| formula | space group | case | theory | remark | net magnetic moment μ [Bohr magnetons per atom] |
|---|---|---|---|---|---|
| WReSe4 | P-6m2 | - | PBE | - | 0.05 |
| CaCo₂Si₄O₁₂ | C2 | - | PBEsol | - | 0.42 |
| FeWO₃F₂ | Cmcm | - | r2SCAN | - | 0.00 |
| Mn₃Co₃Pt₂ | P4mm | ε_[110] = +1.2%, uniaxial | PBE | not the ground state | 2.07 |
| iron(II) bromide | P3̄m1 | fixed FeCl₂ cell | PBE | - | 1.33 |
| TbYNi₄ | F4̄3m | (001) in-plane biaxial strain of +2% | PBEsol | - | 1.00 |
| Ba₄V₃O₁₀ | Fmm2 | - | PBE+U | - | 0.18 |
| CuFeVO4 | C2221 | - | r2SCAN | - | 0.00 |